{"formula": "HfFeAl", "sg": "Imma", "xc": "r²SCAN", "remark": "metallic, and in good metals electrons carry most of the heat", "B/G": 1.42, "speed of sound (longitudinal) [km s⁻¹]": 5.33, "v_t [km s⁻¹]": 3.21, "v_m [km s⁻¹]": 3.55, "Debye temperature θ_D [K]": 423, "κ_ph,min [W m-1 K-1]": 1.0}
{"formula": "Br₉Cs₃NaPu₂", "sg": "P3̄m1, #164", "xc": "r2SCAN+rVV10", "calculated band gap [eV]": 0.00}
{"formula": "CdC2O4·3H2O", "sg": "P-1", "xc": "r2SCAN+rVV10", "average electron effective mass [m_0]": 8.40}
{"formula": "SmRh3", "sg": "P63/mmc", "xc": "r²SCAN", "Sm 5d projected DOS at the Fermi level (states/eV per Sm atom)": 0.31, "Rh 4d projected DOS at the Fermi level (states/eV per Rh atom)": 0.89}
{"formula": "AlB₁₄K", "sg": "Imma, #74", "xc": "HSE06", "calculated band gap [eV]": 2.77}
{"formula": "Ca₂PdSn₈", "sg": "P4/mmm, #123", "xc": "r²SCAN", "V_zz at the Ca nucleus [×10²¹ V/m²]": 0.27, "EFG asymmetry parameter η at the Ca site": 0.00, "absolute value of eQV_zz/h at the calcium nucleus [MHz]": 0.264, "highest nuclear quadrupole resonance frequency of calcium [MHz]": 0.057}
{"formula": "CsKLiBr3", "sg": "Cmcm", "xc": "r2SCAN+rVV10", "first-neighbor distance r(Li–Br) [Å]": 2.49, "first-neighbor distance r(K–Br) [Å]": 3.13, "first-neighbor distance r(Cs–Br) [Å]": 3.63}
{"formula": "HfInNb₂", "sg": "P4/mmm, #123", "xc": "r²SCAN", "DOS at the Fermi level (SOC included) [per eV per atom]": 0.98}
{"formula": "AmCaFe₂O₆", "sg": "P2₁, #4", "xc": "HSE06", "calculated band gap [eV]": 2.20}
{"formula": "Rh₇Si₂Sr₃", "sg": "R3̄m, #166", "xc": "r²SCAN", "mean atoms-in-molecules (AIM) basin volume for Sr [Å³]": 17.2, "mean atoms-in-molecules (AIM) basin volume for Rh [Å³]": 20.5, "mean atoms-in-molecules (AIM) basin volume for Si [Å³]": 10.4}
{"formula": "F₈HgLaNa₂", "sg": "P1̄, #2", "xc": "r²SCAN", "enthalpy of formation [eV per atom]": -2.90}
{"formula": "RbSn4S8", "sg": "C2/m", "xc": "r2SCAN+rVV10", "DOS at the Fermi level (SOC included) [per eV per atom]": 0.23}
{"formula": "CuMnTe₂", "sg": "P4̄m2, #115", "xc": "r2SCAN+rVV10", "σ_abs/V for a small spherical nanoparticle in water at λ = 400–700 nm [μm²/μm³]": 11, "σ_abs/V for a small spherical nanoparticle in water at λ = 700–1350 nm [μm²/μm³]": 24}
{"formula": "Ag₅F₂", "sg": "C2/m, #12", "xc": "r²SCAN", "remark": "elastically unstable", "elastic constant C46 [GPa]": 11.8}
{"formula": "CsKB2Br8", "sg": "P-3", "xc": "r2SCAN+rVV10", "mean Bader effective charge Q_B of Cs [e]": 0.87, "mean Bader effective charge Q_B of K [e]": 0.86, "mean Bader effective charge Q_B of B [e]": 1.52, "mean Bader effective charge Q_B of Br [e]": -0.60}
{"formula": "Pd2Pt3Cu", "sg": "C2/c", "xc": "r²SCAN", "intensity reflection coefficient at 450 nm [%]": 69, "intensity reflection coefficient at 550 nm [%]": 73, "intensity reflection coefficient at 633 nm [%]": 76, "intensity reflection coefficient at 650 nm [%]": 76}
{"formula": "Cu₄Ge₄Hf₃", "sg": "Immm, #71", "xc": "r²SCAN", "σ_abs/V for a small spherical nanoparticle in water at λ = 400–700 nm [μm²/μm³]": 10, "σ_abs/V for a small spherical nanoparticle in water at λ = 700–1350 nm [μm²/μm³]": 5.8}
{"formula": "CoCr₃V₄", "sg": "Pmmm, #47", "xc": "r²SCAN", "mean Bader effective charge Q_B of V [e]": 0.58, "mean Bader effective charge Q_B of Cr [e]": -0.40, "mean Bader effective charge Q_B of Co [e]": -1.15}
{"formula": "BaPdPt₂Si₂", "sg": "P3̄m1, #164", "xc": "r²SCAN", "color coordinate L*": 80, "a* value": -3, "b* coordinate in CIELAB colour space": 18, "C*_ab": 19}
{"formula": "CoFr₂O₃", "sg": "Cmcm, #63", "xc": "HSE06", "calculated E_g^dir [eV]": 3.02, "calculated band gap in the presence of spin-orbit coupling [eV]": 2.99}
{"formula": "CmMoO₄Cl", "sg": "Pc, #7", "xc": "r²SCAN", "size of the spin moment μ_S per curium atom with spin-orbit interaction included [μ_B]": 6.33}
{"formula": "Ir₃Ni₂Rh", "sg": "C2/c, #15", "xc": "r²SCAN", "Ni 3d projected DOS at the Fermi level (states/eV per Ni atom)": 1.18, "Rh 4d projected DOS at the Fermi level (states/eV per Rh atom)": 1.07, "Ir 5d projected DOS at the Fermi level (states/eV per Ir atom)": 0.92}
{"formula": "Hf₂MoSn", "sg": "P4/mmm, #123", "xc": "r²SCAN", "enthalpy of formation [eV per atom]": -0.30}
{"formula": "Ag₂MnO₈SrV₂", "sg": "C2/c, #15", "xc": "r2SCAN+U shifted to the HSE06 gap", "optical absorption edge at 1 μm⁻¹ (direct transitions only) [eV]": 3.37, "calculated offset of the absorption onset above the band gap [eV]": 0.45, "optical absorption edge at 10 μm⁻¹ (direct transitions only) [eV]": 3.54, "direct-transition absorption coefficient α(589 nm) [per μm]": 0.00, "η_max of an ideal 0.5 μm thick solar cell (direct transitions only) [%]": 1.9}